Calculated properties

## the reaction SiH2I* → SiHI* + H* on Si-terminated C54-TiSi2(111)
rev-vdW-DF2 results
TS Si···H distance (bond cleavage): 2.32 angstrom
ν$_{imag}$ of the transition state (magnitude, slab frozen): 102 cm-1
net Bader charge of the adsorbate at the transition state: -0.74 e
E$_{ZPE}$(TS) − E$_{ZPE}$(IS): -0.05 eV

## SiH$_3$CH$_3$(ads) → SiH$_2$CH$_3$(ads) + H(ads) on Si-terminated IrSi(011) (axes b < a < c)
rev-vdW-DF2 results
remark: the saddle has no imaginary mode on a rigid slab; it probably has a faster way to split; the saddle is mainly another motion than the bond's breaking
TS Si···H distance (bond cleavage): 1.52 angstrom
net Bader charge of the adsorbate at the transition state: 0.05 e
E$_{ZPE}$(TS) − E$_{ZPE}$(IS): -0.01 eV

## elementary step SiHOH* + * → SiOH* + H* on Ru(10$\bar{1}$1)
rev-vdW-DF2 results
TS Si···H distance (bond cleavage): 2.22 angstrom
ν$_{imag}$ of the transition state (magnitude, slab frozen): 238 cm-1
net Bader charge of the adsorbate at the transition state: 0.41 e

## splitting of adsorbed SiH$_2$ into adsorbed SiH and one hydrogen adatom on the silicon-terminated (210) face of TiSi (axis lengths b < c < a)
rev-vdW-DF2 results
TS Si···H distance (bond cleavage): 2.12 angstrom
ν$_{imag}$ of the transition state (magnitude, slab frozen): 561 cm-1
net Bader charge of the adsorbate at the transition state: -0.69 e
E$_{ZPE}$(TS) − E$_{ZPE}$(IS): -0.10 eV

## the reaction SiH4* → SiH3* + H* on Si-terminated Mo3Si(110)
rev-vdW-DF2 results
TS Si···H distance (bond cleavage): 2.41 angstrom
ν$_{imag}$ of the transition state (magnitude, slab frozen): 313 cm-1
net Bader charge of the adsorbate at the transition state: -0.52 e
E$_{ZPE}$(TS) − E$_{ZPE}$(IS): -0.08 eV

## H abstraction from adsorbed SiH$_2$OC(CH$_3$)(CHC(CH$_3$)(O)), giving SiHOC(CH$_3$)(CHC(CH$_3$)(O))* + H*, on Mo(321)
rev-vdW-DF2 results
TS Si···H distance (bond cleavage): 2.08 angstrom
ν$_{imag}$ of the transition state (magnitude, slab frozen): 656 cm-1
net Bader charge of the adsorbate at the transition state: -1.94 e
E$_{ZPE}$(TS) − E$_{ZPE}$(IS): -0.07 eV

## elementary step SiH$_2$F* + * → SiHF* + H* on Ir(211)
rev-vdW-DF2 results
remark: the saddle is mainly another motion than the bond's breaking
TS Si···H distance (bond cleavage): 1.51 angstrom
ν$_{imag}$ of the transition state (magnitude, slab frozen): 177 cm-1
net Bader charge of the adsorbate at the transition state: 0.27 e
E$_{ZPE}$(TS) − E$_{ZPE}$(IS): -0.03 eV

## SiHN(C(CH$_3$)(NCH$_3$))(CH$_3$)* → SiN(C(CH$_3$)(NCH$_3$))(CH$_3$)* + H* on the Ni-terminated δ-Ni$_2$Si(100) surface (b < a < c)
rev-vdW-DF2 results
remark: the surface itself rearranges
TS Si···H distance (bond cleavage): 2.64 angstrom
ν$_{imag}$ of the transition state (magnitude, slab frozen): 176 cm-1
net Bader charge of the adsorbate at the transition state: 0.13 e
E$_{ZPE}$(TS) − E$_{ZPE}$(IS): -0.05 eV

## dissociation of adsorbed SiH into adsorbed H and Si on Rh(111) with 7.0 preadsorbed SiCl per nm², 1.01 nm² cell
rev-vdW-DF2 results
remark: the barrier may be too high, as the path starts above the reactants' lowest state; the layer rearranges into a higher form than its reference, and a lower one may exist
TS Si···H distance (bond cleavage): 2.04 angstrom
ν$_{imag}$ of the transition state (magnitude, slab frozen): 414 cm-1
net Bader charge of the adsorbate at the transition state: 0.68 e
E$_{ZPE}$(TS) − E$_{ZPE}$(IS): -0.07 eV

## reaction SiH* → H* + Si* on Ru/Si-terminated CsCl-type RuSi(110)
rev-vdW-DF2 results
TS Si···H distance (bond cleavage): 2.82 angstrom
ν$_{imag}$ of the transition state (magnitude, slab frozen): 202 cm-1
net Bader charge of the adsorbate at the transition state: 0.35 e
E$_{ZPE}$(TS) − E$_{ZPE}$(IS): -0.08 eV

## SiH$_2$(ads) → SiH(ads) + H(ads) on Si-terminated PtSi(011) (axes b < a < c)
rev-vdW-DF2 results
TS Si···H distance (bond cleavage): 1.89 angstrom
ν$_{imag}$ of the transition state (magnitude, slab frozen): 478 cm-1
net Bader charge of the adsorbate at the transition state: 0.08 e
E$_{ZPE}$(TS) − E$_{ZPE}$(IS): -0.10 eV

## SiH$_2$I* dissociation to SiHI* + H* on the NiSi(111) surface exposing both Ni and Si
rev-vdW-DF2 results
TS Si···H distance (bond cleavage): 2.11 angstrom
ν$_{imag}$ of the transition state (magnitude, slab frozen): 620 cm-1
net Bader charge of the adsorbate at the transition state: -0.14 e
E$_{ZPE}$(TS) − E$_{ZPE}$(IS): -0.08 eV

## reaction SiH2I2* → SiHI2* + H* on Si-terminated CoSi2(111) precovered with 4.0 (Cp) per nm², 1.49 nm² cell
rev-vdW-DF2 results
TS Si···H distance (bond cleavage): 1.97 angstrom
ν$_{imag}$ of the transition state (magnitude, slab frozen): 544 cm-1
net Bader charge of the adsorbate at the transition state: -0.39 e
E$_{ZPE}$(TS) − E$_{ZPE}$(IS): -0.15 eV

## hydrogen atom transfer from adsorbed SiHN(C(CH$_3$)(NCH(CH$_3$)$_2$))(CH(CH$_3$)$_2$) to the Cu(111) surface leaving adsorbed SiN(C(CH$_3$)(NCH(CH$_3$)$_2$))(CH(CH$_3$)$_2$)
rev-vdW-DF2 results
TS Si···H distance (bond cleavage): 2.09 angstrom
ν$_{imag}$ of the transition state (magnitude, slab frozen): 483 cm-1
net Bader charge of the adsorbate at the transition state: 0.14 e
E$_{ZPE}$(TS) − E$_{ZPE}$(IS): -0.08 eV

## H atom transfer from adsorbed SiH$_3$I to the Si-terminated TaSi$_2$(10$\bar{1}$2) surface, leaving SiH$_2$I*
rev-vdW-DF2 results
remark: it probably has a faster way to split; the saddle is mainly another motion than the bond's breaking
TS Si···H distance (bond cleavage): 1.51 angstrom
ν$_{imag}$ of the transition state (magnitude, slab frozen): 12 cm-1
net Bader charge of the adsorbate at the transition state: -0.02 e
E$_{ZPE}$(TS) − E$_{ZPE}$(IS): -0.01 eV

## SiH$_2$F* dissociation to SiHF* + H* on the Ti$_5$Si$_3$(0001) surface exposing both Si and Ti
rev-vdW-DF2 results
remark: the program warned about an electronic state
TS Si···H distance (bond cleavage): 2.07 angstrom
ν$_{imag}$ of the transition state (magnitude, slab frozen): 604 cm-1
net Bader charge of the adsorbate at the transition state: -1.19 e
E$_{ZPE}$(TS) − E$_{ZPE}$(IS): -0.07 eV

## splitting of adsorbed SiHCl$_2$ into adsorbed SiCl$_2$ and one hydrogen adatom on the silicon-terminated (10$\bar{1}$1) plane of hexagonal MoSi$_2$
rev-vdW-DF2 results
remark: the saddle is mainly another motion than the bond's breaking
TS Si···H distance (bond cleavage): 1.53 angstrom
ν$_{imag}$ of the transition state (magnitude, slab frozen): 17 cm-1
net Bader charge of the adsorbate at the transition state: -0.33 e
E$_{ZPE}$(TS) − E$_{ZPE}$(IS): -0.01 eV

## the reaction SiHI* → SiI* + H* on Si-terminated NbSi2(10-12)
rev-vdW-DF2 results
TS Si···H distance (bond cleavage): 1.94 angstrom
ν$_{imag}$ of the transition state (magnitude, slab frozen): 401 cm-1
net Bader charge of the adsorbate at the transition state: -0.47 e
E$_{ZPE}$(TS) − E$_{ZPE}$(IS): -0.05 eV

## the reaction SiHCl3* → SiCl3* + H* on Si-terminated Mo5Si3(110)
rev-vdW-DF2 results
remark: the saddle is mainly another motion than the bond's breaking
TS Si···H distance (bond cleavage): 1.55 angstrom
ν$_{imag}$ of the transition state (magnitude, slab frozen): 62 cm-1
net Bader charge of the adsorbate at the transition state: -0.12 e
E$_{ZPE}$(TS) − E$_{ZPE}$(IS): -0.02 eV

## SiH$_2$Br* → SiHBr* + H* on the Si-terminated tetragonal WSi$_2$(112) surface
rev-vdW-DF2 results
remark: the surface itself rearranges
TS Si···H distance (bond cleavage): 1.61 angstrom
ν$_{imag}$ of the transition state (magnitude, slab frozen): 60 cm-1
net Bader charge of the adsorbate at the transition state: -0.21 e
E$_{ZPE}$(TS) − E$_{ZPE}$(IS): -0.06 eV

## the reaction SiHF3* → SiF3* + H* on Si-terminated NiSi2(111)
rev-vdW-DF2 results
TS Si···H distance (bond cleavage): 1.65 angstrom
ν$_{imag}$ of the transition state (magnitude, slab frozen): 245 cm-1
net Bader charge of the adsorbate at the transition state: -0.33 e
E$_{ZPE}$(TS) − E$_{ZPE}$(IS): -0.10 eV

## the reaction SiH2CH3* → SiHCH3* + H* on Co/Si-terminated CoSi(100)
rev-vdW-DF2 results
TS Si···H distance (bond cleavage): 2.21 angstrom
ν$_{imag}$ of the transition state (magnitude, slab frozen): 240 cm-1
net Bader charge of the adsorbate at the transition state: 0.04 e
E$_{ZPE}$(TS) − E$_{ZPE}$(IS): -0.08 eV

## the reaction Si3H8* + Br* → SiH3SiH2SiH2* + HBr* on Si-terminated ZrSi2(021) (axes c < a < b)
rev-vdW-DF2 results
TS Si···H distance (bond cleavage): 1.99 angstrom
transition-state H–Br distance for the bond being formed: 1.63 angstrom
ν$_{imag}$ of the transition state (magnitude, slab frozen): 363 cm-1
net Bader charge of the adsorbate at the transition state: -0.33 e
E$_{ZPE}$(TS) − E$_{ZPE}$(IS): -0.11 eV

## elementary step SiH$_2$OH* + * → SiHOH* + H* on W(110)
rev-vdW-DF2 results
TS Si···H distance (bond cleavage): 2.19 angstrom
ν$_{imag}$ of the transition state (magnitude, slab frozen): 382 cm-1
net Bader charge of the adsorbate at the transition state: -0.56 e